Crystal & Space group & Case & Functional & Remark & Result \\
\hline
tetragonal Al$_4$Ca intermetallic & I4/mmm & chlorine interstitial & r²SCAN + defect scattering theory & not checked against measurements; a host atom left its site as it relaxed; may depend on the cell's size & direction-averaged residual resistivity per atomic percent in the dilute limit 38.7 μΩ cm per at.%; residual resistivity increase per at.% of defects along [100], dilute limit 24.5 μΩ cm per at.%; Δρ$_0$,c per at.% in the dilute limit 67.0 μΩ cm per at.% \\
missing O atom near the interface of amorphous Al$_2$O$_3$ with amorphous InGaZnO$_4$ & - & 3.9 Å from interface 2 in a-InGaZnO$_4$, coordinated by 3 Ga and 1 Zn & r²SCAN & one site in one model; one charge is only metastable; not converged with the cell's size; an unsure charge correction; a lower structure may be missing; the same calculation in HSE06 missed its lab check & (+2/+1) charge transition level above the a-InGaZnO$_4$ VBM 2.89 eV \\
CsCl-type LuCd & Pm$\bar{3}$m & - & RPBE + Boltzmann transport with electron-phonon scattering & the same calculation in r2SCAN missed its lab check & phonon-limited electrical resistivity at 295 K 15.0 μΩ cm; phonon-limited electron mean free path at 295 K, calculated as ρλ divided by the phonon-limited resistivity 7.98 nm \\
fragmentation of gaseous ZrCl$_3$(OSiH$_3$) into ZrCl$_3$ and SiH$_3$O⁻ upon electron capture & - & - & CCSD(T)//ωB97X-D3(BJ) & not checked against measurements & thermochemical reaction threshold ΔE(0 K) 2.56 eV \\
gaseous IrF3(NH2) & - & name: amidotrifluoroiridium & ωB97X-D3(BJ) & - & largest ∠F–Ir–N 180 ° \\
bare TiN(100) & - & surface Ti atom (bonded to 5 N, and to O of the adsorbate; 0.1 Å above the adsorbate-free surface's top heavy atom) beside intact adsorbed benzaldehyde, coverage 0.86 per nm² & r²SCAN+rVV10 & - & minimum bond distance r$_{min}$(Ti–N) 2.10 Å; max. Ti-N bond distance 2.25 Å; substrate–adsorbate bond distance d(Ti–O) 1.95 Å \\
V_O defect in amorphous In-Zn oxide, In/Zn = 1/3 & - & S5 (153-atom structural model) & HSE06 (relaxed in HSE06) + transition-state theory with r²SCAN prefactors & a learned potential made the glass; not checked against measurements & activation energy of the defect diffusion coefficient, charge +2, 100–400 °C 1.17 eV; log10 of the frequency factor D$_0$ for diffusion in cm²/s, charge +2, 100–400 °C -0.5 \\
gaseous SnH2(AsH3) & - & name: (arsine)dihydridotin & binary-encounter-Bethe (BEB) theory on Hartree-Fock orbitals with an ωB97M-V threshold & not checked against measurements & electron-impact ionisation rate coefficient for Maxwellian electrons at kT = 2 eV 9.6e-16 m³/s; electron-impact ionisation rate coefficient for Maxwellian electrons at kT = 3 eV 5.5e-15 m³/s; electron-impact ionisation rate coefficient for Maxwellian electrons at kT = 5 eV 2.6e-14 m³/s; electron-impact ionisation rate coefficient for Maxwellian electrons at kT = 10 eV 1e-13 m³/s \\
monoclinic (P21/c) HfO2 with Ca on 3.12% of the cation sites and compensating vacancies on 1.56% of the O sites & - & clamped to the polar phase's (001) plane at -3% biaxial strain, in its own lowest orientation, one quasi-random Hf31CaO63 cell & r²SCAN+rVV10 & not checked against measurements & average low-frequency dielectric constant at constant strain 16.2; static relative permittivity perpendicular to the film plane, strain held fixed, long axis along the normal and twofold axis lying in the plane 14.3; ε$_∞$ (mean) 4.57; lowest principal clamped static permittivity ε^S 13.9; ε$_2$^S (static, ε$_1$^S ≤ ε$_2$^S ≤ ε$_3$^S, principal values) 16.9; greatest principal value of the static relative permittivity tensor at zero strain change 17.7 \\
ZnO (hexagonal, P63mc) with 2.78% La occupancy on the Zn site (1.2×10²¹ cm⁻³) & - & periodically doped with neutral impurities, r2SCAN cell parameters from before doping, excluding SOC & HSE06 on r²SCAN geometries & this method missed its lab check & BM shift (undoped host, RBA, same electron density n) 1.320 eV; optical effective mass for the same electron doping modeled by a rigid Fermi-level shift in the undoped host 0.447 m_0; rigid-band unscreened plasma energy of the pristine host at equal electron density 1.90 eV \\
fcc Cu Σ3 (22$\bar{1}$)/(001) [1$\bar{1}$0] asymmetric tilt grain boundary & - & - & RPBE & the same calculation in r2SCAN missed its lab check & excess energy of the grain boundary per unit area 0.516 J m⁻² \\
bare (0001) face of ruthenium & - & reaction Hf(MeCp)2Me(OMe) → Hf(MeCp)2(OMe)* + Me* (Hf(MeCp)2Me(OMe) = methoxo(methyl)bis(methylcyclopentadienyl)hafnium) at a full inhibitor layer of acetic acid (bound by AcOH → C2H3O2* + ½ H2; 7.6 per nm²), less one molecule per cell,, 1.57 nm² supercell & optB88-vdW//r²SCAN+rVV10 & not checked against measurements; a surface atom is drawn up, over an unknown barrier; from a constrained structure, not a true saddle; the inhibitors move aside, over an unknown barrier & E$_{TS}$ relative to the separated reactants 3.53 eV; ΔE‡ (from the adsorbed state) 4.35 eV; shift of the transition-state energy by the inhibitor, inhibited less uninhibited surface, each at its best site 4.84 eV \\
CH$_3$CH(CH$_2$)CH$_3$(ads) → CH$_3$C(CH$_2$)CH$_3$(ads) + H(ads) on Al-terminated γ-TiAl(110) & - & - & r²SCAN+rVV10//rev-vdW-DF2 & not checked against measurements; the slab's lower magnetic state isn't used & surface reaction energy ΔE, each adsorbate in its own cell -0.21 eV \\
dissociative ionization of gaseous MoO(NH$_2$) by electron impact to give MoO + NH$_2$⁺ + 2 e⁻ & - & - & B2GP-PLYP-D3(BJ)//ωB97X-D3(BJ) & not checked against measurements & thermochemical reaction threshold ΔE(0 K) 15.15 eV \\
cubic W (tungsten) & Im$\bar{3}$m & (9 9 $\bar{2}$) face, stepped surface with (110) terraces, unreconstructed & r²SCAN+rVV10 on rescaled PBEsol geometries & not checked against measurements & surface energy γ 4.10 J m⁻² \\
a free-standing (110) film of 6 cation layers cut from tetragonal (P42/nmc) Hf0.5Zr0.5O2 & - & indexed on a 3.6 × 3.6 × 5.2 Å cell, Hf and Zr in alternate planes, with 1 × (3 O replaced by 2 N) on each face per 26 Å² cell & r²SCAN on r²SCAN+rVV10 geometries & not checked against measurements & ΔE$_{bulk}$ of the parent phase relative to the m-phase (P21/c) 114.1 meV per cation \\
wurtzite AlN & P63mc & O on N's site next to a vacancy of N, in its lowest form at each charge & HSE & not checked against measurements & variation in defect formation energy with Fermi level at the top of the valence band, charge state +1, isotropic volume change of -1.5% -25 meV; variation in defect formation energy with Fermi level at the top of the valence band, charge state +1, isotropic volume change of +1.5% 15 meV; formation enthalpy change of the defect in charge state +1 with -2% equibiaxial strain in the (001) plane, Fermi energy at the valence-band edge -345 meV; formation enthalpy change of the defect in charge state +1 with +2% equibiaxial strain in the (001) plane, Fermi energy at the valence-band edge 163 meV; E$_{form}$(ε = -1%) − E$_{form}$(ε = 0), uniaxial σ ∥ [100], q = +1, E$_F$ = E$_V$, lowest-energy orientation -87 meV; E$_{form}$(ε = +1%) − E$_{form}$(ε = 0), uniaxial σ ∥ [100], q = +1, E$_F$ = E$_V$, lowest-energy orientation 23 meV \\
low-density non-crystalline InGaZnO$_4$ (mass density 4.75 g/cm³) & - & Zn atom (neighbours O at 1.92 and 1.94 Å; H at 1.53 Å; nearest metal Zn at 2.87 Å; 1.53 Å from the defect) at an O vacancy holding one H (charge -1; as H on metal; the missing O was bonded to 2 In and 1 Zn; nearest metals In at 1.4 Å, In at 2.4 Å, Zn at 2.6 Å, Ga at 3.1 Å and In at 3.7 Å) & r²SCAN & such values missed their lab check; a learned potential made the glass; metals trap two of the electrons, and in HSE06 such forms are almost never as stable as charge +1 & nuclear quadrupole coupling constant C_Q of ⁶⁷Zn 51.8 MHz; asymmetry parameter η of the electric field gradient tensor 0.63 \\
Ni substituting for W in free-standing monolayer 2H-WSe$_2$ & - & - & r²SCAN+rVV10 & such values missed their lab check & (+/0) donor level above the valence band 0.08 eV; (+/0) donor level below the conduction band 1.62 eV; (+1/0) charge transition level relative to the vacuum level -5.26 eV; (0/−) acceptor level above the valence band 1.12 eV; (0/−) acceptor level below the conduction band 0.59 eV; (0/-1) charge transition level relative to the vacuum level -4.23 eV \\
the gas-phase ligand exchange MoF6 + Zn(C2H5)2 → Mo(C2H5)F5 + Zn(C2H5)F & - & - & CCSD(T)//ωB97X-D3(BJ) & not checked against measurements & enthalpy of reaction at 298 K -20.3 kJ mol⁻¹ \\
LiTaO$_3$ (space group R3c), 180° domain boundary on (11$\bar{2}$0) & - & the Y wall & r²SCAN+rVV10 & not checked against measurements & calculated bandgap (of a single domain, on the supercell's k-mesh) 4.42 eV; calculated bandgap (with the walls, on the supercell's k-mesh) 4.08 eV; VBM shift relative to a single domain 0.05 eV; ΔE$_c$ relative to a single domain -0.28 eV \\
cubic Ir (iridium) & Fm$\bar{3}$m & impurity-diffusion jump of one hafnium atom into a neighboring iridium vacancy, 2.72 Å hop along (0, 0.5, 0.5) in fractional coordinates & r²SCAN + a wind-force scattering model & this method missed its lab check; its sign is often wrong in transition metals & wind effective valence times resistivity, K, with the current parallel to the atomic jump (negative sign for a wind force along the electron flow) 80 μΩ cm \\
amorphous CaMgSi2O6 & - & reaction Mg-O + H2O → Mg-OH + H-O of one molecule with one Mg-O bond, at one 2.02 Å bond picked for a low transition state and for a low product, with the attacked Mg bonded to 5 O, and the leaving O to 1 Si, 1 Mg and 1 Ca at angles of 88° and 118° to the bond & rev-vdW-DF2 on r²SCAN+rVV10 geometries & barely checked against measurements; a learned potential made the glass; other bonds change too; probably about 0.2 eV too low, to judge by coupled cluster on molecules; the search is unsure in glasses with a metal; includes the molecule's move from another atom, where it may react more easily; the attacked bond doesn't fully break & activation energy E$_a$ from the lowest-energy pre-reaction state at the bond 0.29 eV \\
Si substituting for Co at the coincidence interface of Si-terminated CoSi2(111) with Ru(0001) & - & 0.86 nm² per antisite atom, 7:13 coincidence of surface unit cells, 5.2° in-plane rotation, strain in Ru of 2% and 2% & RPBE & the same calculation in r2SCAN missed its lab check; an idealized interface, with no sites tried inside the Ru; the conductor would break within itself first & Rice–Wang ΔW$_{sep}$ per antisite atom, antisite on the CoSi$_2$ fracture surface (negative = embrittling) -0.29 eV \\